First-principles data

With r2SCAN, we obtain for PdCo2Sn4 [#12] (+1.6% (100) biaxial strain) a length of lattice vector a of 12.42 Å, a lattice parameter b of 4.180 Å, a c lattice constant of 5.244 Å, a ρ of 8.797 g/cm^3, a nearest-neighbor distance averaged over all atoms of 2.647 Å and a distance from tin to the closest atom in its first coordination shell of 2.635 Å.